First-principles data

## PtIn2 deposited on diamond(111)
r2SCAN results
γ_int: 4.39 J/m^2

## TiPt3 deposited on InAlAs2(110)
r2SCAN results
γ_int: 0.58 J/m^2

## Ni3B deposited on β-Ga2O3(100)
r2SCAN results
γ_int: 2.42 J/m^2

## MgAg deposited on GaN(000-1)
r2SCAN results
γ_int: 1.01 J/m^2

## ZrB2 deposited on diamond(100)
r2SCAN results
γ_int: 4.69 J/m^2

## ZrRh3 deposited on ZnO(000-1)
r2SCAN results
γ_int: -0.81 J/m^2

## TiN deposited on BAs(001)
r2SCAN results
γ_int: 1.51 J/m^2

## ZrNi3 deposited on AlN(0001)
r2SCAN results
γ_int: 1.94 J/m^2

## ZrMo2 on 3C-SiC(110)
r2SCAN results
γ_int: 1.79 J/m^2

## ScRh3 on InP(001)
r2SCAN results
γ_int: -0.60 J/m^2

## WIr3 deposited on Ga2AsSb(001)
r2SCAN results
γ_int: 1.05 J/m^2

## VRh on 6H-SiC(0001)
r2SCAN results
γ_int: 0.92 J/m^2

## Rh2Sb deposited on ZnO(000-1)
r2SCAN results
γ_int: 1.27 J/m^2

## ZrW2 deposited on InGaP2(110)
r2SCAN results
γ_int: -0.10 J/m^2

## ZrSi deposited on ZnTe(001)
r2SCAN results
γ_int: 0.81 J/m^2

## PdZn deposited on c-BN(001)
r2SCAN results
γ_int: 5.24 J/m^2

## NbH2 deposited on ZnO(10-10)
r2SCAN results
γ_int: 0.93 J/m^2

## NbPtSi on 3C-SiC(001)
r2SCAN results
γ_int: 1.71 J/m^2

## YC2 deposited on c-BN(110)
r2SCAN results
γ_int: 2.41 J/m^2

## C49-TiSi2 deposited on GaN(0001)
r2SCAN results
γ_int: 0.84 J/m^2

## V deposited on InAlP2(001)
r2SCAN results
γ_int: -0.32 J/m^2

## Zr3Si2 deposited on Si(100), with interfacial Ag
r2SCAN results
γ_int: 0.92 J/m^2

## WIr deposited on AlP(001)
r2SCAN results
γ_int: 1.09 J/m^2

## La deposited on Ge(111)
r2SCAN results
γ_int: -2.80 J/m^2

## ErPt3 deposited on AlN(10-10)
r2SCAN results
γ_int: 1.64 J/m^2

## CaPb3 deposited on AlN(10-10)
r2SCAN results
γ_int: 1.49 J/m^2

## NiSb on H-terminated diamond(001)
r2SCAN results
γ_int: 0.79 J/m^2

## Sc3Si5 deposited on InAs(110)
r2SCAN results
γ_int: -0.07 J/m^2

## ZrNi2Ga deposited on SiGe(100)
r2SCAN results
γ_int: 0.43 J/m^2

## Pd2Si on AlGaN2(000-1)
r2SCAN results
γ_int: 2.21 J/m^2

## LaPt5 deposited on AlGaAs2(001)
r2SCAN results
γ_int: 0.37 J/m^2

## Nb3Au2 on BP(001)
r2SCAN results
γ_int: 0.86 J/m^2